Simulation summary

crystal & space group & case & expt. & functional & remark & electron affinity (EA) [eV] \\
\hline
Ta2O5 & Cmmm & (100) surface, 9.7 Å film & Ta2O5 (phase not stated): electron affinity 3.3 eV & HSE06@PBE & - & 3.23 \\
In$_{2}$SeS & P$\bar{3}$m1, no. 164 & freestanding sheet, 3L & - & HSE06@PBE & doubtful & 4.64 \\